| Compound | Symmetry | System | Theory | Remark | Result |
|---|---|---|---|---|---|
| D03 Fe3Ga | Fm-3m | Sn_Ga center, Sn doping level: 25% | r²SCAN+rVV10 | - | density of electronic states g(E) within roughly 0.4 eV on either side of the Fermi level 0.743 states/eV per atom; spin polarization near the Fermi level -58.84 %; net μ_spin per cell 30.4 μ_B; maximum local spin moment 2.713 μ_B |
| HfWC | P31m | - | LAK | - | density of electronic states g(E) within roughly 0.4 eV on either side of the Fermi level 0.416 states/eV per atom |
| NiAl | I41/amd | O_i^× center, calculated in a cell of 36 atoms | SOGGA | - | density of electronic states g(E) within roughly 0.4 eV on either side of the Fermi level 0.277 states/eV per atom |
| BaScAs | P4/nmm | Pb substituting for As, 1 in 8 | r²SCAN+SOC | - | density of electronic states g(E) within roughly 0.4 eV on either side of the Fermi level 0.932 states/eV per atom |
| Ba2Ti5O9 | P4/mmm | V_O^× center (site 3 of 4), calculated in a cell of 32 atoms | DFT (PBEsol) | - | density of electronic states g(E) within roughly 0.4 eV on either side of the Fermi level 0.367 states/eV per atom |
| Ti3Sn | Pm-3m | In_Sn center, 1 out of 8 | DFT (PBEsol) | - | density of electronic states g(E) within roughly 0.4 eV on either side of the Fermi level 1.462 states/eV per atom |
| Ba2Ir3O9 | I23 | - | r²SCAN+SOC | - | density of electronic states g(E) within roughly 0.4 eV on either side of the Fermi level 0.483 states/eV per atom |
| Mn2Rh3Si | Cmmm | - | HSE06 hybrid DFT | - | density of electronic states g(E) within roughly 0.4 eV on either side of the Fermi level 0.152 states/eV per atom; spin polarization near the Fermi level 14.00 %; maximum local spin moment 4.239 μ_B |
| Zr3IrRhAuZn3 | P3 | - | r2SCAN meta-GGA | - | density of electronic states g(E) within roughly 0.4 eV on either side of the Fermi level 0.582 states/eV per atom |
| Ta3Pd | Pm-3n | - | r²SCAN+D3(BJ)-ATM | - | density of electronic states g(E) within roughly 0.4 eV on either side of the Fermi level 0.954 states/eV per atom |
| CaRhSiN | P4/nmm | - | LAK | - | density of electronic states g(E) within roughly 0.4 eV on either side of the Fermi level 0.169 states/eV per atom |
| TiIrRhGa | I-4m2 | neutral Ga vacancy, 32-atom cell | rev-vdW-DF2 | - | density of electronic states g(E) within roughly 0.4 eV on either side of the Fermi level 0.360 states/eV per atom |
| Ti2Ta2NbRu5 | P4/mmm | Ag_Ru center (13-fold site), 1 out of 20 | HSE06 hybrid DFT | - | density of electronic states g(E) within roughly 0.4 eV on either side of the Fermi level 0.299 states/eV per atom |
| ScHfIrCu | F-43m | Ti_Hf center, 1 out of 8 | BEEF-vdW | - | density of electronic states g(E) within roughly 0.4 eV on either side of the Fermi level 0.705 states/eV per atom |
| La2Ag3Cu2 | C2/m | In_Ag center (11-fold site), 1 out of 12 | rVV10 | - | density of electronic states g(E) within roughly 0.4 eV on either side of the Fermi level 0.616 states/eV per atom |
| TaNi3 | P63/mmc | V_Ta^× center, calculated in a cell of 24 atoms | mBEEF | - | density of electronic states g(E) within roughly 0.4 eV on either side of the Fermi level 0.491 states/eV per atom |
| Sr3Pd4Bi2Sb2 | P-3m1 | Pb_Bi center, 1 out of 8 | r²SCAN+rVV10 | - | density of electronic states g(E) within roughly 0.4 eV on either side of the Fermi level 0.323 states/eV per atom |
| ZnOsF6 | R-3 | Bi substituting for Os, 1 in 4 | r2SCAN meta-GGA | - | density of electronic states g(E) within roughly 0.4 eV on either side of the Fermi level 0.153 states/eV per atom; spin polarization near the Fermi level -99.97 %; net μ_spin per cell 7 μ_B; maximum local spin moment 1.355 μ_B |
| Hf6MnP2 | P-62m | - | MS-B86bl | - | density of electronic states g(E) within roughly 0.4 eV on either side of the Fermi level 0.749 states/eV per atom; spin polarization near the Fermi level 1.60 %; maximum local spin moment 1.267 μ_B |
| Co3Al2Si | P4/mmm | - | DFT (PBEsol) | - | density of electronic states g(E) within roughly 0.4 eV on either side of the Fermi level 0.510 states/eV per atom; spin polarization near the Fermi level 13.51 %; maximum local spin moment 0.503 μ_B |
| Ba2Pd2LiAgZn2 | Pm | - | DFT-LDA | - | density of electronic states g(E) within roughly 0.4 eV on either side of the Fermi level 0.478 states/eV per atom |
| Ti2WMoSe8 | Imm2 | - | DFT-LDA | - | density of electronic states g(E) within roughly 0.4 eV on either side of the Fermi level 0.325 states/eV per atom |
| Ti3V2CN4 | I4mm | v_Ti^× center (site 3 of 3), calculated in a cell of 50 atoms | MGGAC | - | density of electronic states g(E) within roughly 0.4 eV on either side of the Fermi level 0.481 states/eV per atom |
| TiMo2Si2C5 | R3m | vanadium on the titanium site, 1 out of 4 | HSE06 hybrid DFT | - | density of electronic states g(E) within roughly 0.4 eV on either side of the Fermi level 0.280 states/eV per atom |
| Sc2AlSi2 | P4/mbm | B_i^× center, calculated in a cell of 30 atoms | HSE06 hybrid DFT | - | density of electronic states g(E) within roughly 0.4 eV on either side of the Fermi level 0.290 states/eV per atom |
| BaZrIr | P4/nmm | - | HSE06 hybrid DFT | - | density of electronic states g(E) within roughly 0.4 eV on either side of the Fermi level 0.781 states/eV per atom |
| NbCo4Ag | F-43m | H_i^× center, calculated in a cell of 24 atoms | HSE06 hybrid DFT | doubtful: the cells may be in different spin or electronic states, so their differences needn't come from the stated change | density of electronic states g(E) within roughly 0.4 eV on either side of the Fermi level 0.343 states/eV per atom; spin polarization near the Fermi level -9.28 % |
| CaMg6Y | P4/mmm | - | r²SCAN-L | - | density of electronic states g(E) within roughly 0.4 eV on either side of the Fermi level 0.740 states/eV per atom |
| FeCo3PtNi3 | R-3m | neutral Co-on-Pt antisite, 32-atom cell | r2SCAN meta-GGA | - | density of electronic states g(E) within roughly 0.4 eV on either side of the Fermi level 0.854 states/eV per atom; spin polarization near the Fermi level -69.77 %; net μ_spin per cell 45.38 μ_B; maximum local spin moment 3.097 μ_B |
| monoclinic Pt3Si | - | As_Si center, 1 out of 8 | DFT (PBEsol) | - | density of electronic states g(E) within roughly 0.4 eV on either side of the Fermi level 0.341 states/eV per atom |
| PuH3 | P63/mmc | La_Pu center, 1 out of 6 | PBEsol+SOC | - | density of electronic states g(E) within roughly 0.4 eV on either side of the Fermi level 0.954 states/eV per atom; net μ_spin per cell 22.58 μ_B; maximum local spin moment 4.432 μ_B; maximum absolute site-resolved orbital moment m_orb 2.729 μ_B |
| Ca2ZnSn | P4/mmm | V_Ca^× center, calculated in a cell of 32 atoms | r²SCAN+D3(BJ)-ATM | - | density of electronic states g(E) within roughly 0.4 eV on either side of the Fermi level 0.344 states/eV per atom |